With SOGGA, we obtain for Li₄V₄Os₄Sn₃Pb (P-43m) (remark: doubtful: the gap is so narrow that the bands may be crossed or inverted) a calculated band gap of 0.07 eV.
With HSE12s, we obtain for a (010) slab of Co₄Ni (Immm) (7.0 Å thin film) a calculated band gap of 0.00 eV.